Simulation summary

compound, space group, system, theory, smallest nearest-neighbour separation between osmium atoms [Å], closest Os···Al contact [Å], smallest nearest-neighbour separation between aluminum atoms [Å]
OsAl intermetallic, #221, "random distribution of osmium vacancies, 6.1 per 100 lattice sites, or 12% of the Os sites", PBEsol, 2.84, 2.50, 2.73